Crystal & Case & Functional & Remark & Filled H KS level vs. CBM, -1 charge state [eV] \\
\hline
interstitial H in amorphous In-Sn oxide (In:Sn = 1:1) & mean over 3 sites with 2 In around the site & HSE06 & a learned potential made the glass; probably too shallow; leaves out levels buried in the valence band & -1.64 \\
H interstitial in amorphous In-Ga-Sn-Zn-O with atomic ratio In:Ga:Sn:Zn = 2:1:1:2 & site average & DD-PBE0 & a learned potential made the glass; leaves out levels buried in the valence band, so may be too shallow & -2.66 \\
interstitial H in amorphous In-Si-Zn oxide (In:Si:Zn = 3:1:2) & mean over sites & DD-PBE0 & a learned potential made the glass; leaves out levels buried in the valence band, so may be too shallow & -3.04 \\